{"compound": "rock salt lanthanum monoantimonide", "system": "(001)-oriented surface, 9.8 Å thin film", "method": "PET-OMat-S (machine-learned potential)", "surface energy γ [J/m^2]": 0.48}
{"compound": "B2 LaHg", "system": "(110)-oriented surface, 5.5 Å thin film", "method": "MACE-MPA-0 (machine-learned potential)", "surface energy γ [J/m^2]": 0.66}
{"compound": "Cd2AsCl", "space_group": "P3m1, No. 156", "system": "(11-20)-oriented surface, 4.5 Å thin film", "method": "GGA-PBE", "surface energy γ [J/m^2]": 0.08}
{"compound": "ruthenium disulphide", "space_group": "Pnnm, No. 58", "system": "(100)-oriented surface, 9.0 Å thin film", "method": "GGA-PBEsol", "surface energy γ [J/m^2]": 2.00}